Simulation summary

The reaction Si-N + NH3 → Si-NH2 + H-N of one molecule with one Si-N bond in amorphous hydrogenated silicon-rich nitride (SiN:H) with 13 atomic percent hydrogen (simulation cell Si₅₂N₅₆H₁₆) (at one 1.75 Å bond picked for a low transition state, with the attacked Si bonded to 3 N and 1 Si, and the leaving N to 1 H and 2 Si at angles of 109° and 123° to the bond, in the product) was studied in r²SCAN+rVV10 (remark: the glass is a bond-switching model; the attacked bond doesn't fully break), where its Si···N separation of the attacked centre and the leaving atom equals 2.09 Å, its distance of the molecule's nitrogen atom from the attacked silicon atom equals 1.73 Å, its separation of the migrating hydrogen from the molecule-derived nitrogen equals 2.55 Å and its interatomic distance between the departing N and the migrating H equals 1.02 Å.
Within r²SCAN+rVV10, the reaction Si-N + HF → Si-F + H-N of one molecule with one Si-N bond in Si₄O₅N₂ (amorphous) (at one 1.71 Å bond picked as typical, with the attacked Si bonded to 1 O and 3 N, and the leaving N to 3 Si at angles of 113° and 119° to the bond, in the product) (remark: a learned potential made the glass; the attacked bond doesn't fully break) is found to have a Si···N separation of the attacked centre and the leaving atom of 1.88 Å, a distance of the molecule's fluorine atom from the attacked silicon atom of 1.69 Å, a separation of the migrating hydrogen from the molecule-derived fluorine of 2.08 Å and an interatomic distance between the departing N and the migrating H of 1.03 Å.
Within r²SCAN+rVV10, the reaction Si-N + H2 → Si-H + H-N of one molecule with one Si-N bond in SiBCN (amorphous, 8 at% H, model formula Si₂₈B₂₄N₅₄C₈H₁₀) (at one 1.86 Å bond picked for a low transition state, with the attacked Si bonded to 3 N and 1 C, and the leaving N to 3 Si at angles of 107° and 119° to the bond, in the product) (remark: the glass is a bond-switching model) is found to have a Si···N separation of the attacked centre and the leaving atom of 2.67 Å, a distance of the molecule's attacking hydrogen atom from the attacked silicon atom of 1.47 Å, a distance of the transferred hydrogen from the incoming molecule's attacking hydrogen of 2.71 Å and an interatomic distance between the departing N and the migrating H of 1.02 Å.
The reaction Si-N + H2O → Si-OH + H-N of one molecule with one Si-N bond in Hf₂Si₂O₅N₂ (amorphous) (at one 1.69 Å bond picked for a low transition state, with the attacked Si bonded to 3 O and 1 N, and the leaving N to 1 Si and 3 Hf at angles of 95°, 97° and 138° to the bond, with the molecule beside it, before it reacts) was studied in r²SCAN+rVV10 (remark: a learned potential made the glass; other bonds change too), where its Si···N separation of the attacked centre and the leaving atom equals 1.68 Å, its distance of the molecule's oxygen atom from the attacked silicon atom equals 2.94 Å, its separation of the migrating hydrogen from the molecule-derived oxygen equals 0.97 Å and its interatomic distance between the departing N and the migrating H equals 3.80 Å.
The reaction Si-N + H2S → Si-SH + H-N of one molecule with one Si-N bond in Si₃N₄ (amorphous) (at one 1.82 Å bond picked for a low transition state, with the attacked Si bonded to 4 N, and the leaving N to 3 Si at angles of 90° and 134° to the bond, with the molecule beside it, before it reacts) was studied in r²SCAN+rVV10 (remark: a learned potential made the glass; other bonds change too; the molecule is no longer intact at the start), where its Si···N separation of the attacked centre and the leaving atom equals 3.24 Å, its distance of the molecule's sulfur atom from the attacked silicon atom equals 2.54 Å, its separation of the migrating hydrogen from the molecule-derived sulfur equals 1.35 Å and its interatomic distance between the departing N and the migrating H equals 2.65 Å.
Within r²SCAN+rVV10, the reaction Si-N + H2O → Si-OH + H-N of one molecule with one Si-N bond in amorphous SiOCN with 11% H (modelled as Si40O40N18C10H14) (at one 1.73 Å bond picked as typical, with the attacked Si bonded to 2 O, 1 N and 1 C, and the leaving N to 3 Si at angles of 116° and 118° to the bond, in the product) (remark: the glass is a bond-switching model; the attacked bond doesn't fully break) is found to have a Si···N separation of the attacked centre and the leaving atom of 2.00 Å, a distance of the molecule's oxygen atom from the attacked silicon atom of 1.72 Å, a separation of the migrating hydrogen from the molecule-derived oxygen of 3.44 Å and an interatomic distance between the departing N and the migrating H of 1.03 Å.
The reaction Si-N + H2 → Si-H + H-N of one molecule with one Si-N bond in amorphous SiCN:H dielectric whose H atomic fraction is 39% (represented by Si₃₆N₂₂C₂₈H₅₄) (at one 1.75 Å bond picked for a low transition state, with the attacked Si bonded to 2 N and 2 C, and the leaving N to 1 H and 2 Si at angles of 108° and 115° to the bond, with the molecule beside it, before it reacts) was studied in r²SCAN+rVV10 (remark: the glass is a bond-switching model), where its Si···N separation of the attacked centre and the leaving atom equals 1.75 Å, its distance of the molecule's attacking hydrogen atom from the attacked silicon atom equals 4.86 Å, its distance of the transferred hydrogen from the incoming molecule's attacking hydrogen equals 0.75 Å and its interatomic distance between the departing N and the migrating H equals 3.17 Å.
Within r²SCAN+rVV10, the reaction Si-N + H2O → Si-OH + H-N of one molecule with one Si-N bond in amorphous SiCN:H dielectric whose H atomic fraction is 21% (represented by Si₄₆N₃₂C₂₆H₂₈) (at one 1.79 Å bond picked for a low transition state and for a low product, with the attacked Si bonded to 1 H and 3 N, and the leaving N to 3 Si at angles of 89° and 120° to the bond, with the molecule beside it, before it reacts) (remark: the glass is a bond-switching model) is found to have a Si···N separation of the attacked centre and the leaving atom of 1.79 Å, a distance of the molecule's oxygen atom from the attacked silicon atom of 3.77 Å, a separation of the migrating hydrogen from the molecule-derived oxygen of 0.97 Å and an interatomic distance between the departing N and the migrating H of 3.36 Å.